DFT results

ωB97M-V/SMD//B3LYP-D4 run on intermediate in the aqueous cleavage of the Zn-O bond of Zn(OH)(H2O)2-OZn(OH)(H2O)2 (a cluster model of an oxide of In, Ga, Zn or Sn, such as IGZO or ITO) by H2O2 (keeping its O-O bond), 3 further explicit waters, etchant at 1 mol/L, a path on which the metal first binds the new group; at this point: with the bond whole and a new group other than water on the metal finished: Wiberg bond order between the central Zn and the leaving O = 0.17
DFT (r2SCAN) run on α-alumina [R-3c], point defect Mo(i), overall spin moment 1 μB when the defect charge is +5, 2 μB when it is +4 (remark: the same atoms are lower as another defect; an unsure charge correction; one charge would lose its carrier to a band; such values missed their lab check) finished: free-to-bound emission linewidth at 0 K (electron capture in charge state +5) = 0.72 eV
r2SCAN+rVV10 run on hydroxylated (101) face of α-cristobalite SiO2 with 4.9 OH nm⁻² present as single silanols, band of the rock of CH3 bonded to O (6 modes per cell) at the reacting site after the step O-H* + Si(nPr)(OMe)3 → O-Si(OMe)3* + C3H8, lateral cell size 1.6 nm² (remark: such values missed their lab check in r2SCAN+rVV10; the product may have lower forms) finished: harmonic wave number of the lowest-energy mode in the band = 1173 1/cm, harmonic wave number of the uppermost mode in the band = 1214 1/cm, harmonic wavenumber for polarization perpendicular to the surface = 1192 1/cm, harmonic IR band position for light polarized parallel to the surface = 1205 1/cm
HSE06 on r2SCAN geometries run on amorphous indium zinc oxide with an atomic In:Zn ratio of 1:2, In atom (bonded to 5 O at 2.06 to 2.30 Å), defect-free, melt-quenched sample 4 (remark: such values missed their lab check, which had only other elements; a learned potential made the glass) finished: ¹¹⁵In NQCC (C_Q) = 190 MHz
optB86b-vdW on r2SCAN geometries run on iridium monosilicide [Pnma], vacancy-mediated migration of Au, at a Si lattice site with a paired Si vacancy, cell axes ordered b < a < c, rich limits bounded by the pure elements or by spontaneously forming vacancies, no competing compounds included (remark: the same calculation in r2SCAN missed its lab check; diffusion in real samples may be far faster) finished: Ir-rich activation energy for diffusion via equilibrium vacancies = 2.67 eV, Si-rich activation energy for diffusion via equilibrium vacancies = 3.96 eV
hybrid DFT (HSE06) run on threefold-coordinated C atom (Si_3≡C•) near the interface of SiO2 on polar 4H-SiC faces, 0.8 Å into the 4H-SiC from interface 2, the C face, (000-1), of 4H-SiC against SiO2, total charge +1, reaction: among the atoms of C-H + H in a bond of the channel, a step that breaks C-H and Si-H and forms C-H and C-Si (remark: one path at one site in one model; the products have a lower arrangement; this method missed its lab check) finished: reaction energy = 0.04 eV
r2SCAN with half a core hole run on amorphous InGaZnO4 with a low mass density of 4.75 g cm⁻³, O atom (neighbours Ga at 1.83 Å (which has 4 O), Zn at 2.03 Å (4 O), In at 2.17 Å (5 O)), quenched, defect-free, sample ID 7, 1 eV broadening applied, energy calibrant: measured ZnO peak (remark: not checked against measurements; a learned potential made the glass) finished: σ_peak of the O K-edge absorption (single peak) = 1.11 Mb
DFT (r2SCAN) run on a-InGaZnO (In:Ga:Zn = 1:3:6), O atom (bonded to 1 In, 1 Ga and 2 Zn; 2.70 Å from the defect) at interstitial H (charge -1; as H on metal; nearest metals Zn at 1.7 Å, Ga at 1.9 Å, Ga at 2.8 Å, In at 2.8 Å and Zn at 2.9 Å) (remark: such values missed their lab check; a learned potential made the glass; usually not the lowest form at this charge) finished: electric quadrupole coupling constant C_Q of the O-17 nucleus = 1.74 MHz, EFG asymmetry parameter η = 0.89